Crystal	Case	Method	Remark	Result
tetragonal P42/nmc phase of Hf₀.₅Zr₀.₅O₂ with W substituting on 6.25% of the cation sublattice, charge-balanced by vacancies on 3.12% of the cation sites	zero pressure, one Zr₁₅Hf₁₄W₂O₆₄ SQS	r2SCAN+rVV10	the tetragonal cell is distorted, and is tetragonal only on average	Z*(W), mean 6.58 e; Z*(Hf), mean 5.30 e; Z*(Zr), mean 5.38 e; Z*(O), mean -2.63 e
Pca21-phase HfO₂ with W on 6.25% and vacancies on 3.12% of the cation sites, the vacancies compensating the dopant charge	zero pressure, one Hf₂₉W₂O₆₄ SQS	r2SCAN+rVV10	-	Z*(W), mean 6.69 e; Z*(Hf), mean 5.24 e; Z*(O), mean -2.58 e